{"compound": "La8Cu7MnO24", "space_group": "Pm-3m", "method": "r²SCAN+U", "calculated density [g/cm³]": 7.26, "signed distance to the hull of all other phases (positive above) [meV/atom]": 42, "electronic density of states at the Fermi level N(E_F) [per eV per atom]": 0.04}
{"compound": "tetragonal RhCaGe", "space_group": "P4/nmm, tetragonal", "method": "r2SCAN", "incompressibility [GPa]": 75}